Calculated properties

compound, space group, case, method, remark, result
amorphous Ga-Zn-O with Ga:Zn = 5:1, -, "O atom (bonded to 2 Ga and 1 Zn; 3.66 Å from the defect) at an O vacancy holding one H (charge -1; as H on metal; the missing O was bonded to 3 Ga; nearest metals Ga at 1.6 Å, Ga at 2.1 Å, Ga at 2.2 Å, Zn at 3.2 Å and Ga at 3.6 Å)", r2SCAN meta-GGA, "not checked against measurements; a learned potential made the glass; metals trap two of the electrons; without the cell's charged background, about 0.2 eV higher per unit of positive charge; with the core hole its sign may differ", initial-state O 1s core-level shift (CLS) from the mean O binding energy in the defect-free film -0.30 eV; defect-induced initial-state shift in the O 1s binding energy of the same atom -0.17 eV
bare monoclinic ZrO2(001), -, "ordered monolayer of the amine C18H39N (R-NH2 → RNH2*, R = octadecyl), 2.48 molecules per nm², 2 per cell", rev-vdW-DF2, not checked against measurements; the surface may rebuild to a lower form; includes a rearrangement of the surface, energy of reaction per attached molecule starting from the unfunctionalised substrate and the gas (negative if downhill) -2.83 eV; grafting energy per unit area from the vapour onto the ungrafted surface (negative = favourable) -7.0 eV/nm²
platinum, "Fm-3m, #225", "unsupported (111) film with a thickness of 0.68 nm, made, 3 atomic planes, ordered array of 7.5 N adatoms per nm² on the upper surface, at 300 K, current flow in the [1-21] direction", DFT (PBEsol), not checked against measurements; the adsorbed layer is unstable against desorbing as molecules, Sharvin conductance per unit width with EF shifted by -0.2 eV 10.5 G₀/nm; Sharvin conductance per unit width with EF shifted by -0.1 eV 10.5 G₀/nm; Sharvin conductance per unit width with EF shifted by +0.1 eV 8.44 G₀/nm; Sharvin conductance per unit width with EF shifted by +0.2 eV 7.99 G₀/nm
amorphous Al2O3 surface with OH at an areal density of 7.2 nm⁻², -, "surface Al atom (bonded to 3 O, and to O of the adsorbate; 1.5 Å below the adsorbate-free surface's top heavy atom) beside intact adsorbed Ti(OiPr)4, surface concentration Γ = 0.45 nm⁻²", r2SCAN+rVV10, "one small patch, and a learned potential made the glass; the surface is metastable, as it has a lower form; a bond of the surface opens", shortest Al–O bond 1.69 angstrom; distance from Al to its farthest bonded O neighbor 1.83 angstrom; Al–O bond length to the adsorbate 1.84 angstrom
diffusion of the pair of substitutional S and a vacancy on Ru sites along the coincidence interface of RuAl(110) with Ta-terminated WC-type TaN(0001), -, "6:10 surface unit cells, twist angle 24.7°, in-plane strain in TaN of 1.6% and -0.5%", r2SCAN meta-GGA, "this method missed its lab check; an idealized interface; the defect's lowest form includes an antisite, and might come apart", E_segr vs the same defect in bulk RuAl (<0 = bound) -0.82 eV
Cu substituting for Al at the coincidence interface of Al3Sc(111) with N-terminated WC-type TaN(0001), -, "one solute atom per 0.87 nm², matched at 1:4 surface cells, rotated by 0°, TaN strained by -1.6% and -1.6%", RPBE, "the same calculation in r2SCAN missed its lab check; an idealized interface, with no sites tried inside the TaN; the conductor would break within itself first; the fracture surfaces are metastable", "Δ(2γ_int) per solute atom in the Rice-Wang model, solute on the Al3Sc fracture surface (negative = embrittling) 0.38 eV"
reaction Ti(C6H6)2* → Ti(cyclo[CCHCHCHCHCH])(C6H6)* + H* on Si/Ti-terminated C54-TiSi2(131) (axes a < b < c), -, -, RPBE//rev-vdW-DF2, this method puts whole depositions too far uphill, reaction energy with each species adsorbed separately -0.92 eV
a-InGaZnO (In:Ga:Zn = 2:3:1), -, "Ga atom (bonded to 4 O; to 5 O without the defect; 3.02 Å from the defect) at an O vacancy (charge +2; the missing O was bonded to 2 Ga and 1 Zn; nearest metals Zn at 2.2 Å, In at 2.5 Å, Ga at 2.7 Å, Ga at 3.0 Å and Zn at 3.2 Å)", HSE06 on r2SCAN geometries, such values missed their lab check; a learned potential made the glass, ⁷¹Ga C_Q 18.5 MHz
diffusion of the O vacancy along the Σ3 (112)[1-10] symmetric tilt grain boundary in rock-salt MgO, -, charge +2, HSE06 hybrid DFT, the same calculation in r2SCAN missed its lab check; no finite-size charge correction, [1-10] migration barrier 1.48 eV; [11-1] migration barrier 1.50 eV; lowest-direction migration energy relative to bulk -0.69 eV
glassy Na2Si2O5, -, "reaction Na-O + H2 → Na-H + H-O of one molecule with one Na-O bond, at one 2.41 Å bond picked for a low transition state, with the attacked Na bonded to 4 O, and the leaving O to 1 Si and 4 Na at angles of 76°, 89°, 112° and 137° to the bond", PBE0-D3(BJ) on r2SCAN+rVV10 geometries, "barely checked against measurements; a learned potential made the glass; other bonds change too; probably about 0.2 eV too low, to judge by coupled cluster on molecules; the search is unsure in glasses with a metal; includes the molecule's move from another atom, where it may react more easily", ΔE‡ relative to the molecule's lowest minimum beside the bond 1.24 eV
4H-silicon carbide, -, "H–Sc defect pair (H(i)–Sc(Si)), k-type Si site, M = 1 μB (q = -1), M = 0 μB (q = -2), metastable structure at q = -1", DD-r2SCAN, "one charge is never the lowest (negative U); other motions may carry the capture; the carrier moves to other atoms on the way, and a lower barrier may exist; such barriers missed their lab check, and real ones can be far lower", Marcus activation energy for hole capture by the defect in charge state -2 0.32 eV
gas-phase dissociative ionization e⁻ + SeMe(OtBu) → SeMe⁺ + OtBu + 2 e⁻, -, -, r2SCAN-D4//ωB97X-D3(BJ), not checked against measurements, thermochemical reaction threshold ΔE(0 K) 10.95 eV
amorphous In-Ga-Zn oxide (In:Ga:Zn = 2:1:3), -, "O atom (bonded to 4 Zn; 2.97 Å from the defect) at interstitial H (charge -1; as H on metal; nearest metals Zn at 1.7 Å, Zn at 1.7 Å, Zn at 2.5 Å, Zn at 2.7 Å and In at 3.0 Å)", r2SCAN meta-GGA, such values missed their lab check; a learned potential made the glass; usually not the lowest form at this charge; includes a lasting rearrangement of the glass, ¹⁷O quadrupole coupling C_Q (eQV_zz/h) -2.80 MHz; η (EFG) 0.27
a-InGaZnO (In:Ga:Zn = 2:1:1), -, "Zn atom (bonded to 4 O; to 5 O without the defect; 2.14 Å from the defect) at an O vacancy (charge 0; the missing O was bonded to 3 In and 1 Zn; nearest metals In at 1.8 Å, Zn at 2.1 Å, In at 2.3 Å, In at 2.3 Å and Ga at 3.3 Å)", HSE06 on r2SCAN geometries, such values missed their lab check; a learned potential made the glass, ⁶⁷Zn quadrupolar coupling constant C_Q 42.3 MHz
Zn_Al point defect close to the interface of amorphous Al2O3 on amorphous InGaZnO4, -, "distance to interface 2 = 2.0 Å, in a-Al2O3, O coordination number 4", HSE06 hybrid DFT, one site in one model; a metastable level; the glass itself may hold the carrier; this method missed its lab check; includes rebonding, ε_vert(0→-1) − E_VBM(a-InGaZnO4) 3.04 eV; energy gained by relaxing the defect in charge state -1 from the geometry of charge state 0 2.09 eV; ΔQ = (Σ mi ΔR_i²)^½ between charge states 0 and -1 11.3 amu^½ Å
AlH2Cp adsorbed on Al-terminated NiAl(100), -, -, detailed balance with unit sticking on optB88-vdW//rev-vdW-DF2, "the same calculation in rev-vdW-DF2 missed its lab check on binding energies; an adsorbate's ring lies on the surface, and has nearly left its metal", log10 k_des(200 °C) in s⁻¹ -16.7; log10 k_des(300 °C) in s⁻¹ -10.3; log10 k_des(400 °C) in s⁻¹ -5.8
diamond cubic Si, Fd-3m, "Ga on Si's site next to Se on Si's site, charge 0, spin 1/2, about C3v symmetry, nucleus: Si with 4 Si at 2.35 to 2.36 Å, 3.72 Å from the atom with the most spin, mean of 6 alike", DD-PBE0 on HSE06 geometries, probably depends on the cell's size, Voronoi spin population of the atom 0.013 electrons
Ti5Si3, P63/mcm, "Cl trapped at a vacancy of Si, Cl next to 9 Ti and 2 Si", r2SCAN meta-GGA, not checked against measurements, "binding energy of interstitial chlorine to the vacancy excluding ZPE (positive for attraction) 0.95 eV; Eb of interstitial Cl to the vacancy (with ZPE, Eb > 0 for attraction) 0.97 eV"
GaAl3P4, P-43m, "interstitial Li, an ordered alloy", HSE06 + a hydrogenic model with r2SCAN's band mass, a lower state may be missing; this method missed its lab check, (+/0) thermodynamic transition level above the valence band edge 2.16 eV; donor ionization energy (+/0) 0.15 eV
"heavily germanium-doped BAs (F-43m, 1.1×10²¹ dopant atoms/cm³ on 3.12% of the arsenic sites)", -, "non-SOC calculation, ordered array of neutral impurities, host at its undoped r2SCAN lattice constants", LAK on r2SCAN geometries, not checked against measurements, impurity scattering potential for holes (rms matrix element times cell volume) at q = 0.66 Å⁻¹ and 0.48 eV from the valence band edge 59 eV Å³
monoclinic hafnia, -, "vanadium incorporated on the Hf sublattice, charge +2, spin 1/2, about C1 symmetry, nucleus: Hf with 7 O at 2.01 to 2.29 Å, 2.14 Å from the atom with the most spin", PBEsol on HSE06 geometries, "a lower, rearranged state exists", Voronoi spin population of the atom -0.008 electrons
atomic H adsorbed on Si-terminated IrSi(011) (axes b < a < c) precovered with 8.3 I per nm², -, surface cell area 1.57 nm², optB88-vdW//rev-vdW-DF2, the same calculation in rev-vdW-DF2 missed its lab check on clean surfaces, "reaction energy of formation from gaseous H2 -0.43 eV; E_ads − E_ads(clean surface), positive if weaker -0.14 eV"
InGaZnO4, P2/m, "Tc on Ga's site, Ga and Zn ordered in rows, charge +1, spin 3/2, about Cs symmetry, nucleus: Ga with 5 O at 1.86 to 2.21 Å, 3.41 Å from the atom with the most spin, mean of 2 alike", PBEsol on HSE06 geometries, the isotropic part lacks core polarization, isotropic hf interaction constant a of ⁶⁹Ga 67.8 MHz; ⁶⁹Ga anisotropic hyperfine parameter b (A∥ = a + 2b) 1.82 MHz
formation of Ti(GeH2Cl)Cl3 from TiCl4 and GeH2 via gas-phase insertion, -, -, ωB97X-D3(BJ), the bond is only partly broken in the product, "r_Ti–Cl (broken bond, product geometry) 2.55 angstrom; Mayer bond order of the broken Ti-Cl bond in the product 0.50; interatomic distance R(Ti-Ge) of the newly created bond in the product 2.50 angstrom; product Mayer bond order for the newly created Ti–Ge bond 0.90; interatomic distance R(Ge-Cl) of the newly created bond in the product 2.25 angstrom; product Mayer bond order for the newly created Ge–Cl bond 0.72"
bare W(110) slab, -, "Cl atom (in Cl4W; bonded to W, and to W of the surface; one of 3 alike) of reacted WCl6 (split into Cl4W (on W) and 2 × Cl (on W)), surface concentration Γ = 0.88 nm⁻²", r2SCAN ΔSCF on r2SCAN+rVV10 geometries, not checked against measurements; other products may be lower, "Cl 2p3/2 binding energy shift relative to Cl bonded to W in gas-phase WCl6 (work function of the adsorbate-free surface added) -1.76 eV; Cl 2p3/2 BE shift, initial-state part (adsorbate-free surface WF added, reference: Cl bonded to W in gas-phase WCl6) 0.26 eV; Cl 2p3/2 BE shift due to final-state effects, referenced to Cl bound to W in WCl6 vapor (WF of the adsorbate-free surface added to the BE) -2.02 eV"
germanium, -, "substitutional Cd (CdGe), at the measured lattice, charge 0, spin 1, about C3v symmetry, nucleus: Ge with 3 Ge at 2.43 Å and 1 Cd at 2.51 Å, 4.17 Å from the atom with the most spin", DD-PBE0 on HSE06 geometries, "probably depends on the cell's size; sensitive to the k-mesh; rough, as it's sensitive to the k-mesh; the isotropic part lacks core polarization", ⁷³Ge isotropic HF parameter a 2.66 MHz; uniaxial part (A∥ − A_iso)/2 of the Ge-73 hyperfine tensor 0.18 MHz
HfZrO4, P-1, "interstitial Pd, an ordered alloy, in the growth that favours it most, with chemical potentials relative to the elements of 0 eV for Pd", r2SCAN with HSE06 band edges, a lower state may be missing; an unsure finite-size correction; not checked against measurements, formation energy at the VBM for charge state +4 -2.34 eV; formation energy at the VBM for charge state +3 -2.45 eV
amorphous Ga2O3, -, "O atom (bonded to 3 Ga at 1.89 to 1.97 Å), defect-free, quenched sample 7", LAK on r2SCAN geometries, such values missed their lab check; a learned potential made the glass, ¹⁷O quadrupole coupling C_Q (eQV_zz/h) -5.69 MHz
vacant O site near the interface of SiO2 on both polar faces of GaN, -, "3.0 Å into the amorphous SiO2 from interface 1, the Ga face, (0001), of GaN against SiO2, total charge 0, reaction: among the atoms of Si-Si + a free H atom, a step that breaks Ga-O and forms Si-H", r2SCAN meta-GGA, one path at one site in one model; not checked against measurements, final-state energy relative to the neutral site and a free H atom -1.87 eV
bare Mo(110), -, "loss peak (mostly the symmetric stretch of H bonded to Mo and Si) in the infrared difference spectrum (after less before, reacting groups only, field normal to the surface, 20 cm-1 line width) of the step Cl* + SiH3* → SiH3Cl (earlier: SiH3Cl dissociates at its bond to Cl), 1.1 nm² cell", r2SCAN+rVV10, not checked against measurements; the product may have lower forms, IR intensity loss per cell (equivalent single line of the same peak height) 16 km/mol
amorphous In-Zn-O with In:Zn = 2:1, -, "O atom (bonded to 3 In at 2.05 to 2.21 Å), no defects, quench #3", LAK on r2SCAN geometries, such values missed their lab check; a learned potential made the glass, ¹⁷O quadrupole coupling C_Q (eQV_zz/h) 2.69 MHz
amorphous Ga-Zn-O with Ga:Zn = 2:1, -, "O atom (bonded to 3 Ga and 1 Zn; 3.71 Å from the defect) at an O vacancy with one H 3.5 Å away (charge -1; as H on metal; the missing O was bonded to 2 Ga and 1 Zn; the metals nearest to the vacant site are Ga at 1.3 Å, Ga at 1.8 Å, Zn at 2.1 Å, Ga at 3.2 Å and Ga at 3.5 Å)", r2SCAN meta-GGA, "not checked against measurements; a learned potential made the glass; metals trap two of the electrons; without the cell's charged background, about 0.2 eV higher per unit of positive charge; with the core hole its sign may differ", initial-state O 1s core-level shift (CLS) from the mean O binding energy in the defect-free film 0.25 eV; defect-induced initial-state shift in the O 1s binding energy of the same atom -0.17 eV